Computed values

When Ba₂BiPd₄Sn₃ (P-4m2) is calculated with r2SCAN, the density is 8.38 g/cm³.
We ran r2SCAN+rVV10 on Ag(C₈H₆ON₄S)(PF₆) (Cm) and found that its density is 2.59 g/cm³.
When FO₃SeY (P2₁/m) is calculated with r2SCAN (remark: elastically unstable), the density is 3.88 g/cm³.
We ran r2SCAN+U on AgF₁₁FeZr₂ (C2/m) and found that its density is 4.10 g/cm³.
We ran r2SCAN on Ca₂Ni₃RhSb₄ (P-4m2) and found that its density is 6.99 g/cm³.
When Cu₃Mn₃O₈ (R-3m) is calculated with r2SCAN+U, the density is 5.59 g/cm³.
We ran r2SCAN on GeN₅NbY₂ (Cmc2₁) and found that its density is 6.31 g/cm³.
We ran r2SCAN on barium copper niobate (C2/m) (remark: elastically unstable) and found that its density is 6.50 g/cm³.
We ran r2SCAN+rVV10 on Ba2Pt3AuBi4 (P-4m2) and found that its density is 11.8 g/cm³.
We ran r2SCAN on Al₄Cu₅Zn (P4/mmm) and found that its density is 6.38 g/cm³.
When CuNi (Pnma) is calculated with r2SCAN, the density is 9.27 g/cm³.
We ran r2SCAN+rVV10 on RuS₄Ta (Amm2) (remark: elastically unstable) and found that its density is 6.11 g/cm³.